Computed values

- the gas-phase abstraction Cu(dmap)2 + CH3 → Cu(CH3N(CH3)CHCH(CH3)O)(dmap) + CH4, dmap: 1-dimethylamino-2-propoxide: PBE0-D3(BJ)//ωB97X-D3(BJ) (remark: the same calculation in ωB97M-V missed its lab check on activation energies) activation enthalpy ΔH‡ at 298 K for the singlet pathway from isolated reactants 138.7 kJ/mol
- cubic Sc2O3 [Ia-3], F on O's site next to N on O's site, in its lowest form at each charge: DFT-HSE06 (remark: not checked against measurements) trace of the relaxation volume tensor for q = -1, EF at the VBM 6.9 Å^3, trace of the relaxation volume tensor for q = -1, EF at the CBM 5.6 Å^3
- the reaction SiH2I2* → SiHI2* + H* on Si-terminated tetragonal MoSi2(112) precovered with 6.5 Br per nm², 1.24 nm² cell: r2SCAN+rVV10//rev-vdW-DF2 (remark: not checked against measurements; the surface itself rearranges; the layer rearranges into a higher form than its reference, and a lower one may exist; the layer has a lower arrangement that the search missed) ΔEr (each adsorbed species calculated separately) 0.04 eV
- zinc-blende Si0.5Ge0.5 [F-43m, cubic], defect pair of a vacant Ge site and a vacant Ge site, ordered alloy, total magnetic moment 1 μB for q = -1 and 0 μB for q = -2: DFT-r2SCAN (remark: the same atoms are lower as another defect; such values missed their lab check) reorganisation energy λ for q = -1, starting at the q = -2 equilibrium geometry 0.08 eV, Huang-Rhys parameter for charge state -1, from the relaxed geometry of charge state -2 6.6, ħΩ (charge -1, -1/-2 configuration coordinate) 12 meV, reorganisation energy λ for q = -2, starting at the q = -1 equilibrium geometry 0.16 eV, Huang-Rhys parameter for charge state -2, from the relaxed geometry of charge state -1 10, ħΩ (charge -2, -1/-2 configuration coordinate) 15 meV
- zinc-blende boron nitride, substitutional Fe impurity at the B site, charge -1, spin 2, about D2d symmetry, nucleus: N with 4 B at 1.54 to 1.57 Å, 3.99 Å from the atom with the most spin, mean of 8 alike: r2SCAN on HSE06 geometries e²Qq/h (¹⁴N) -0.52 MHz, N↑ − N↓ in the atom's Voronoi cell 0.008 electrons
- hydroxylated monoclinic HfO2(-111), with 2.3 terminal OH and 2.3 bridging OH per nm², reaction Fe(CO)5 → Fe(CO)4* + CO (neutral ligand's displacement), 1.31 nm² cell: ωB97M-V//r2SCAN+rVV10 (remark: not checked against measurements) binding energy before reaction (negative if bound) -0.95 eV, energy change on going from the separated reactants to the separated products 0.25 eV, reaction energy at the most stable site found, from separated reactants to separated products -0.04 eV, reaction energy to the adsorbed product state, referenced to the separated reactants, before desorption -0.27 eV, energy of desorption of the gaseous product 0.52 eV
- HCOOH* + I* → HCOO* + HI* on Mo(321) predosed to 5.4 I per nm², slab area 1.11 × 10⁻¹⁴ cm² per cell: optB88-vdW//rev-vdW-DF2 (remark: the same calculation in rev-vdW-DF2 missed its lab check on clean surfaces' barriers; the layer rearranges into a higher form than its reference, and a lower one may exist; the path's real top is probably higher; only an estimate, as no saddle converged) activation energy relative to the separately adsorbed reactants 0.61 eV, reverse activation energy relative to the separately adsorbed products 0.32 eV
- amorphous SiO2 with 4.1 OH per nm², surface O atom (bonded to Si, and to Zn of the adsorbate; 0.5 Å below the adsorbate-free surface's top heavy atom; one of 2 alike) beside the adsorbed product of the step O-H* + O-ZnMe* → (O)2Zn* + CH4 (earlier: ZnMe2 binds at O-H and loses Me as CH4), coverage 0.69 per nm²: HSE06 ΔSCF on r2SCAN+rVV10 geometries (remark: its lab check passed, but had no case like this; one small patch, and a learned potential made the glass; the surface is metastable, as it has a lower form; the product may have lower forms) O 1s binding energy (referenced to the vacuum level of the adsorbate-free surface, calibrated to one measured line) 536.82 eV, ΔEB(O 1s) relative to the substrate line -1.35 eV
- bixbyite In2O3 [Ia-3], Ga on In's site next to a vacancy of In, on the In site with 6 O neighbours at a mean 2.19 Å and the In site with 6 O neighbours at a mean 2.19 Å, net spin 0 μB at charge -1 and 1 μB at charge -2, in a metastable form at charge -1: DFT-r2SCAN (remark: a lower electronic state was found; one charge is never the lowest (negative U); from an extrapolated curve; such values missed their lab check) reorganisation energy λ for q = -2, starting at the q = -1 equilibrium geometry 3.04 eV
- decomposition of SiH4* to SiH3* + H* over silicon-terminated Mo3Si(110) with preadsorbed bromine (7.4 atoms/nm²), slab area 1.35 × 10⁻¹⁴ cm² per cell: harmonic transition-state theory on r2SCAN+rVV10//rev-vdW-DF2 (remark: the same calculation in rev-vdW-DF2 missed its lab check on clean surfaces' barriers) lg(k_fwd/s⁻¹) at 200 °C 4.3, lg(k_fwd/s⁻¹) at 300 °C 5.4, lg(k_fwd/s⁻¹) at 400 °C 6.1, log10 of the reactive uptake coefficient at 300 °C, excluding site blocking by the layer -6.8
- amorphous In-Ga-Zn oxide (In:Ga:Zn = 1:4:1), Zn atom (bonded to 4 O; 3.67 Å from the defect) at an O vacancy (charge +2; the missing O was bonded to 2 In and 1 Ga; nearest metals In at 2.3 Å, Ga at 2.7 Å, In at 2.8 Å, Ga at 3.1 Å and Ga at 3.3 Å): HSE06 on r2SCAN geometries (remark: such values missed their lab check; a learned potential made the glass) ⁶⁷Zn C_Q 28.2 MHz
- gaseous Co(Si(OH)3)Cp: PBE0-D3(BJ)//ωB97X-D3(BJ) (remark: a ground state's spin is unsure) doublet–quartet energy difference E(doublet) − E(quartet) 36.1 kJ/mol
- bare zinc-blende ZnS(110), O atom (bonded to C, and to Zn of the surface) of intact adsorbed acetic acid, coverage 0.82 per nm²: r2SCAN on r2SCAN+rVV10 geometries atoms-in-molecules (AIM) charge on O in the ground state -1.25 e, Bader charge on O in the core-hole state, including the charge of the hole -0.73 e, extra electrons in the adsorbate's Bader volumes with the core hole relative to the ground state (overestimate of charge transfer) 0.16
- amorphous multicomponent oxide with In, Ga and Zn cations in a mole ratio of 2:3:1, Ga atom (neighbours O at 1.89, 1.91, 1.94, 2.00 and 2.01 Å; nearest metal In at 3.11 Å), no defects, quench #6: LAK ΔSCF on r2SCAN geometries (remark: not checked against measurements; a learned potential made the glass) Ga 2p core-level shift (CLS) from the mean Ga binding energy in the pristine film -0.10 eV
- (0001)-cut slab of B4 (wurtzite, P63mc) AlN with 7 cationic layers and vacuum on both sides, 2×2 supercell, 3 × (OH⁻ on the +P face, H⁺ on the −P face), 1 Lu_Al per 33 Å² cell in the outermost −P cation layer: r2SCAN on r2SCAN+rVV10 geometries (remark: the same calculation in r2SCAN+rVV10 missed its lab check) Lu dopant segregation energy referenced to the mid-film position, negative for favorable segregation 0.116 eV per Lu
- bare monoclinic ZrO2(-111), surface O atom (bonded to 2 Zr, and to Ta of the adsorbate; 0.1 Å above the adsorbate-free surface's top heavy atom) beside reacted Ta(NtBu)(NEt2)3 (split into C12H29N3Ta (on O and Zr) and C4H10N (on Zr)), coverage 0.56 per nm²: r2SCAN+rVV10 (remark: other products may be lower) shortest O-Zr bond distance 2.17 Å, longest O–Zr bond length 2.31 Å, d(O–Ta_ads) 1.86 Å
- monoclinic gallia, defect pair of a substitutional Be impurity at the Ga site and a substitutional Ge impurity at the Ga site, charge +1, spin 1/2, on the Ga site with 4 O at a mean 1.84 Å and the Ga site with 4 O at a mean 1.84 Å, about C1 symmetry, nucleus: O with 1 Be at 1.90 Å and 2 Ga at 2.09 to 2.12 Å, with the most spin: PBEsol on HSE06 geometries Fermi contact hyperfine coupling a_iso of ¹⁷O -26.7 MHz, uniaxial hyperfine constant b of the oxygen-17 nucleus (A∥ = a + 2b) -95.8 MHz, quadrupolar coupling constant χ of oxygen-17 -8.47 MHz, N↑ − N↓ in the atom's Voronoi cell 0.662 electrons
- AlSc [Pm-3m, cubic], Ca dissolved, chemical potentials bounded by the elemental phases or spontaneous vacancy formation, competing compounds not considered: optB86b-vdW on r2SCAN geometries (remark: the same calculation in r2SCAN missed its lab check; this route is in doubt) activation energy for Sc-vacancy-mediated diffusion at equilibrium under Sc-rich conditions, referenced to the most stable site 2.73 eV, activation energy for Al-vacancy-mediated diffusion at equilibrium under Sc-rich conditions, referenced to the most stable site 3.32 eV, activation energy for Sc-vacancy-mediated diffusion at equilibrium under Al-rich conditions, referenced to the most stable site 1.78 eV, activation energy for Al-vacancy-mediated diffusion at equilibrium under Al-rich conditions, referenced to the most stable site 6.17 eV
- gaseous GaMe3(AsH3), name: (arsine)trimethylgallium: G0W0@ωB97X-D3(BJ)//ωB97X-D3(BJ) (remark: not checked against measurements) binding energy of occupied level 2, counted from the highest, with levels of like energy grouped 10.4 eV, binding energy of occupied level 3, counted from the highest, with levels of like energy grouped 13.2 eV, binding energy of occupied level 4, counted from the highest, with levels of like energy grouped 13.5 eV, binding energy of occupied level 5, counted from the highest, with levels of like energy grouped 13.8 eV, binding energy of occupied level 6, counted from the highest, with levels of like energy grouped 14.0 eV, binding energy of occupied level 7, counted from the highest, with levels of like energy grouped 21.2 eV
- wurtzite aluminum nitride, defect pair of a substitutional Sc impurity at the Al site and a vacant Al site, charge 0, spin 3/2, about Cs symmetry, nucleus: Sc with 4 N at 2.00 to 2.11 Å, part of the defect, 4.44 Å from the atom with the most spin: r2SCAN on HSE06 geometries (remark: not checked against measurements) eQV_zz/h at the ⁴⁵Sc nucleus -18.6 MHz
- fluorinated α-Al2O3(1-102), with 8.2 terminal F and 8.2 bridging F per nm², etch step *AlF + HF(g) → *AlF-F + H (on 1 O), where F is shared with Al and Al (HF splitting its H-F bond), at a site with one Al that starts bonded to O at 1.83, O at 1.85, O at 1.88, O at 1.94, O at 2.00 and F at 1.93 Å, 1.22 nm² cell: r2SCAN+rVV10 (remark: the surface is metastable, as it has a lower form) vacuum-referenced highest occupied eigenvalue of the slab prior to the step -11.29 eV, lowest unoccupied level of the slab relative to the vacuum level before reaction -5.05 eV
- initially bare anatase TiO2(001), after adsorbing 5.5 HBr per nm², 1.28 nm² cell: r2SCAN+rVV10 (remark: a rebuilt layer, which a real surface needn't reach; from a provisional projection; the starting surface has a lower form) initial mean ICOHP of intact Ti–O backbonds, surface Ti later bonded to 1 added Br -4.60 eV, ⟨ICOHP⟩ of intact Ti–O backbonds, after modification, surface Ti with 1 added Br -4.43 eV
- aqueous cleavage of the Si-H bond of Si(CH3)3-H (a cluster model of hydrogen-rich SiC or SiCO) by HF, reactants plus 3 explicit H2O, etchant conc. 1 M, direct non-adduct route: ωB97M-V/C-PCM//B3LYP-D4 (remark: this method missed its lab check) ΔG of the reactant complex vs. separated reactants (25 °C) 33.3 kJ/mol, Gibbs free energy of activation for Si–F bond formation, Si–H bond cleavage and 4 H transfers at 25 °C relative to the separated reactants 141.9 kJ/mol, free energy of the product complex with respect to the isolated reactants at 25 °C -72.2 kJ/mol
- a shorted capacitor of polar (Pca21) ZrO2 (001) between Mo(110) electrodes, 8 cation planes thick, bcc Mo strained to fit the film, abrupt single-domain model, polarization counted from cubic fluorite, with 1/2 O removed and 1/2 N added for each outermost cation at its top interface, at the top electrode: RPBE on r2SCAN+rVV10 geometries (remark: the same calculation in r2SCAN+rVV10 missed its lab check; includes any change in the interface's bonding) electron barrier change ΔΦn upon polarization switching (away from the electrode minus toward it) 0.58 eV
- amorphous Ga-Zn mixed oxide with a molar Ga-to-Zn ratio of 2:1, Ga atom (bonded to 5 O; to 4 O without the defect; 2.72 Å from the defect) at interstitial H (charge -1; as a hydroxyl; nearest metals Ga at 2.5 Å, Zn at 2.6 Å, Ga at 2.7 Å, Zn at 2.7 Å and Zn at 2.9 Å): LAK on r2SCAN geometries (remark: such values missed their lab check; a learned potential made the glass; metals trap two of the electrons; includes a lasting rearrangement of the glass) ⁷¹Ga quadrupolar coupling constant C_Q -23.3 MHz
- diamond cubic Si [Fd-3m], Au on Si's site next to interstitial Cr, net spin 2 μB at charge +1 and 3 μB at charge 0: DD-r2SCAN (remark: may be a broken-symmetry spin state; such values missed their lab check) PL band width W(0 K) for electron capture by the +1 state 0.11 eV, 0 K emission peak width (FWHM) for capture of a VBM hole by the 0 charge state 0.10 eV
- ordered Hf0.5Zr0.5O2 [Pc, monoclinic], defect pair of a substitutional Al impurity at the Hf site and a substitutional Sc impurity at the Hf site, polar orthorhombic phase, Hf and Zr in alternate (001) planes, charge -1, spin 1/2, about C1 symmetry, nucleus: Hf with 7 O at 2.05 to 2.25 Å, 3.65 Å from the atom with the most spin: PBEsol on HSE06 geometries (remark: this charge is never the stable one) N↑ − N↓ in the atom's Voronoi cell 0.000 electrons
- 3C-silicon carbide [F-43m, cubic], substitutional Fe impurity at the Si site, overall spin moment 4 μB when the defect charge is 0, 5 μB when it is -1: DFT-r2SCAN (remark: such values missed their lab check) reorganisation energy λ for q = 0, starting at the q = -1 equilibrium geometry 0.26 eV, Huang-Rhys parameter for charge state 0, from the relaxed geometry of charge state -1 4.0, ħΩ (charge 0, 0/-1 configuration coordinate) 55 meV, reorganisation energy λ for q = -1, starting at the q = 0 equilibrium geometry 0.30 eV, Huang-Rhys parameter for charge state -1, from the relaxed geometry of charge state 0 4.3, ħΩ (charge -1, 0/-1 configuration coordinate) 60 meV
- CH3CH2OH on CH2CHCH2/Rh(111) at a precoverage of 3.0 CH2CHCH2/nm², slab area 1.01 × 10⁻¹⁴ cm² per cell: optB88-vdW//rev-vdW-DF2 (remark: the same calculation in rev-vdW-DF2 missed its lab check on clean surfaces; it binds differently on the clean surface) change in adsorption energy relative to the clean surface (positive = weaker binding) 0.11 eV
- pre-reactive complex for the protonolysis reaction RhCl3 + H2O2 → Rh(OOH)Cl2 + HCl in the gas phase, singlet spin state: ωB97X-D3(BJ) (remark: a ground state's spin is unsure) S_rel (298 K, 1 bar, separated reactants as zero) -162.2 J/(mol K)
- GaN(0001) with three OH and one H2O per four surface Ga atoms (one adsorbate on each), band of the Ga-O stretch of OH bonded to Ga (mixed with the torsion of OH bonded to Ga; 10 modes per cell), computational cell 1.0 nm² in area: r2SCAN+rVV10 (remark: the slab has an unscreened polarization field) bond length averaged over the stretching bonds 1.849 Å, Cartesian IFC between the bonded atoms in the bond direction 14.4 eV/Å²
- gaseous TeH(NHtBu), name: (tert-butylamido)hydridotellurium: PBE0-D3(BJ)//ωB97X-D3(BJ) (remark: not checked against measurements) vertical IE 8.20 eV, adiabatic electron affinity (anion is a weakly bound complex of fragments) 0.56 eV, vertical detachment energy (VDE) of the anion as a loosely bound fragment complex 2.39 eV